Calculated properties

DFT (r2SCAN) run on La10In3Sb3 [P-62m], neutral Sb self-interstitial (Sb_i), 32-site supercell, all Δμ = 0 relative to the elemental phases finished: E_form = -2.2 eV
DFT (r2SCAN) run on Ga2Al4P3As3 [Pm], neutral Al vacancy (site 1 of 4), 24-atom cell, from the pure elements finished: E_form = 4.7 eV
DFT-PBEsol run on Hf2Nb2C3 [P-1], neutral Hf self-interstitial (Hf_i), 35-site supercell, all Δμ = 0 relative to the elemental phases finished: E_form = 6.4 eV
DFT-PBEsol run on KAsS3 [P21], neutral K vacancy (VK), 30-site supercell, all Δμ = 0 relative to the elemental phases finished: E_form = 3.5 eV
hybrid DFT (HSE06) run on CuMnSeTe [Cm], neutral Se vacancy (VSe), 32-site supercell, all Δμ = 0 relative to the elemental phases (remark: doubtful: it includes the strain energy of another functional's geometry) finished: E_form = 2.0 eV
SCAN+rVV10 run on NiSe2V2O10 [P-1], neutral vanadium vacancy (Vac_V), 30-site supercell, all Δμ = 0 relative to the elemental phases (remark: doubtful: it includes the strain energy of another functional's geometry) finished: E_form = 14.0 eV
MACE-MPA-0 (machine-learned potential) run on MgCu4Zn3 [P4/mmm], neutral Zn vacancy (site 2 of 3), 32-atom cell, from the pure elements finished: E_form = 1.5 eV
MACE-MPA-0 (machine-learned potential) run on Cd8S7Se [Pmm2], neutral S vacancy (VS) (site 1 of 5), 32-site supercell, all Δμ = 0 relative to the elemental phases finished: E_form = 2.8 eV
DFT-PBEsol run on Mo3Cu4Al4 [Cm], neutral Cu vacancy (VCu) (site 1 of 4), 33-site supercell, all Δμ = 0 relative to the elemental phases finished: E_form = 1.5 eV
hybrid DFT (HSE06) run on In3Al2Sb5 [Cm], neutral Sb vacancy (VSb) (site 2 of 5), 30-site supercell, all Δμ = 0 relative to the elemental phases (remark: doubtful: it includes the strain energy of another functional's geometry) finished: E_form = 3.0 eV
DFT-PBEsol run on Ru5Si3 [P63/mcm], neutral antisite Ru on the Si sublattice (RuSi), Si-rich limit, 32-atom supercell finished: E_form = 4.2 eV
hybrid DFT (HSE06) run on TaNb5As3P3 [Imm2], neutral Nb vacancy (site 2 of 5), 48-atom cell, from the pure elements (remark: doubtful: it includes the strain energy of another functional's geometry) finished: E_form = 4.8 eV
DFT-PBEsol run on Mg14CuAl [P-6m2], neutral Mg vacancy (VMg) (next to 12 Mg), 48-site supercell, all Δμ = 0 relative to the elemental phases (remark: doubtful) finished: E_form = 0.8 eV
PET-OMat-S (machine-learned potential) run on TiAl5 [Cmmm], neutral Al vacancy (VAl) (site 1 of 3), Al-rich limit, 36-atom supercell finished: E_form = 1.2 eV
DFT (LDA) run on Pb7S5Se2 [I4/mmm], neutral S vacancy (VS) (site 3 of 3), 28-site supercell, all Δμ = 0 relative to the elemental phases finished: E_form = 2.3 eV
DFT (r2SCAN) run on CdAl4P4Se [R3m], neutral Al self-interstitial (Al_i), 40-site supercell, all Δμ = 0 relative to the elemental phases finished: E_form = 3.7 eV
PET-OMat-S (machine-learned potential) run on PtAu3 [C2/m], neutral Pt vacancy (VPt), Pt-rich limit, 32-atom supercell finished: E_form = 0.4 eV
DFT (r2SCAN) run on W2Mo2P5As3 [Cm], neutral antisite Mo on the W sublattice (MoW) (next to 3 As and 4 P), 36-site supercell, all Δμ = 0 relative to the elemental phases finished: E_form = -0.6 eV
r2SCAN+SOC run on Ti5Pt3 [P63/mcm], neutral Pt-on-Ti antisite (15-fold site), 32-atom cell, Ti-rich (remark: doubtful: it includes the strain energy of another functional's geometry) finished: E_form = 2.4 eV
SevenNet-0+D3(BJ) (machine-learned potential) run on Ba2MgF6 [P-3m1], neutral Li interstitial (Li_i), 27-site supercell, all Δμ = 0 relative to the elemental phases finished: E_form = -0.4 eV
PET-OMAD-S+D3(BJ) (machine-learned potential) run on Ga5AlP2As4 [Pmm2], neutral As-on-Ga antisite (site 4 of 5), 24-atom cell, from the pure elements finished: E_form = 2.1 eV
PET-OMAD-S (machine-learned potential) run on Au6Ag2Ge [Cmmm], neutral antisite Au on the Ag sublattice (AuAg), 27-site supercell, all Δμ = 0 relative to the elemental phases finished: E_form = 0.1 eV
DFT (r2SCAN) run on TiHf2C2N [P3m1], neutral antisite C on the N sublattice (CN), 24-site supercell, all Δμ = 0 relative to the elemental phases finished: E_form = 1.8 eV
hybrid DFT (HSE06) run on La3GaO [P4/mmm], neutral Ga self-interstitial (Ga_i), 25-site supercell, all Δμ = 0 relative to the elemental phases (remark: doubtful: it includes the strain energy of another functional's geometry) finished: E_form = 0.5 eV